At the MS-B86bl level, IrGa (space group Pnma) shows a DOS within ~0.4 eV of EF of 0.532 states/eV per atom.
At the DFT-LDA level, sodium metagermanate (Na₂GeO₃) (space group Cmc2₁) shows a hole conductivity effective mass (directional harmonic mean) of 3.056 m0.